Calculated properties

According to r2SCAN+D3(BJ), a (110)-oriented Y5Cu4Ga surface (P4/mmm) (d_slab = 9.7 Å) (remark: doubtful: it includes the strain energy of another functional's geometry) has a surface energy σ of 1.38 J/m2. According to DFT-r2SCAN, a (111)-oriented DyAl3 surface (Pm-3m) (d_slab = 4.9 Å) has a surface energy σ of 1.25 J/m2. According to PET-MAD-S 1.6 (machine-learned potential), the (100) surface of Cs2Rb2OAt2 (I4/mmm) (5.7 Å film) has a surface energy σ of 0.16 J/m2. According to DFT-HSE06, a (11-20)-oriented CsCoF3 surface (P63/mmc) (d_slab = 6.2 Å) (remark: doubtful: the cells may be in different spin or electronic states, so their differences needn't come from the stated change) has a surface energy σ of 0.17 J/m2. At the DFT (LDA) level, the (110) surface of ScNbO4 (C2/c) (9.0 Å film) (remark: doubtful: it includes the strain energy of another functional's geometry) shows a surface energy σ of 1.11 J/m2. According to r2SCAN+SOC, a (100)-oriented LaZr2Ga2 surface (I4/mmm) (d_slab = 4.3 Å) (remark: doubtful: it includes the strain energy of another functional's geometry) has a surface energy σ of 1.47 J/m2. According to HSEsol, a (111)-oriented fluorite neptunium dioxide surface (d_slab = 12.3 Å) (remark: doubtful: it includes the strain energy of another functional's geometry) has a surface energy σ of 0.96 J/m2. At the r2SCAN+D3(BJ) level, a (110)-oriented ordered IrIn0.2Ga0.8 surface (P4/mmm) (d_slab = 8.5 Å) shows a surface energy σ of 1.96 J/m2. According to DFT (LDA), a (110)-oriented TaRuO4 surface (I41md) (d_slab = 9.6 Å) (remark: doubtful: it includes the strain energy of another functional's geometry) has a surface energy σ of 1.85 J/m2. According to DFT-HSE06, a (110)-oriented Zr3In2Al surface (P4/mmm) (d_slab = 6.5 Å) (remark: doubtful: it includes the strain energy of another functional's geometry) has a surface energy σ of 1.50 J/m2. According to DFT-PBEsol, a (001)-oriented alpha-NaHg surface (d_slab = 7.7 Å) has a surface energy σ of 0.34 J/m2. At the DFT-HSE06 level, the (100) surface of TiCoPtGa (I-4m2) (9.6 Å film) (remark: doubtful: it includes the strain energy of another functional's geometry) shows a surface energy σ of 2.53 J/m2. According to DFT-PBEsol, the (010) surface of Ti2ZnGe3 (Amm2) (5.5 Å film) (remark: doubtful: the cells may differ in a second way, such as a distortion that only some of them made, so their differences needn't come from the stated change) has a surface energy σ of 2.04 J/m2. According to MACE-MPA-0 (machine-learned potential), the (001) surface of VCr (Imma) (8.3 Å film) has a surface energy σ of 2.68 J/m2. At the WC level, a (101)-oriented La3ZnIn2 surface (P4/mmm) (d_slab = 10.8 Å) shows a surface energy σ of 1.18 J/m2. At the HSE03 level, a (010)-oriented NbPd2 surface (Immm) (d_slab = 5.9 Å) (remark: doubtful: it includes the strain energy of another functional's geometry) shows a surface energy σ of 2.44 J/m2. At the DFT-HSE06 level, a (101)-oriented NiGe4 surface (P4/nbm) (d_slab = 7.6 Å) (remark: doubtful: it includes the strain energy of another functional's geometry) shows a surface energy σ of 0.46 J/m2. According to DFT (LDA), a (010)-oriented PdCu4 surface (C2/m) (d_slab = 5.5 Å) (remark: doubtful: it includes the strain energy of another functional's geometry) has a surface energy σ of 1.98 J/m2. According to DFT-HSE06, the (110) surface of Pd4CuAl3 (P4/mmm) (10.7 Å film) (remark: doubtful: it includes the strain energy of another functional's geometry) has a surface energy σ of 1.31 J/m2. At the DFT-HSE06 level, a (0001)-oriented Pt2NiCu9 surface (P-3m1) (d_slab = 6.3 Å) (remark: doubtful: it includes the strain energy of another functional's geometry) shows a surface energy σ of 1.33 J/m2. At the optB88-vdW level, a (11-20)-oriented CoNiCu2 surface (R-3m) (d_slab = 7.4 Å) (remark: doubtful: it includes the strain energy of another functional's geometry) shows a surface energy σ of 2.36 J/m2. According to MACE-MPA-0 (machine-learned potential), a (10-10)-oriented YNi4GaAl2 surface (R-3m) (d_slab = 3.5 Å) has a surface energy σ of 1.53 J/m2. According to DFT-r2SCAN, the (100) surface of Pt4CuAl3 (Fmmm) (4.0 Å film) has a surface energy σ of 1.79 J/m2. According to DFT-HSE06, a (110)-oriented RhCo surface (P4mm) (d_slab = 7.4 Å) (remark: doubtful: it includes the strain energy of another functional's geometry) has a surface energy σ of 1.89 J/m2.